HISS predicts that interstitial O near the interface of monoclinic ZrO2(001) on amorphous SiO2 (2.4 Å into the monoclinic ZrO2 from interface 1, bonded to 1 O at charge +2, bonded to 1 Si + 1 Zr at charge -2) (remark: one site in one model; shallow levels aren't counted; includes a wider rearrangement of the stack; the defect moves or rebonds away from this site; its depth differs with its charge) has a stable charge with the Fermi level at the VBM of monoclinic ZrO2 of 2 e and a stable charge with the Fermi level at the CBM of monoclinic ZrO2 of -2 e.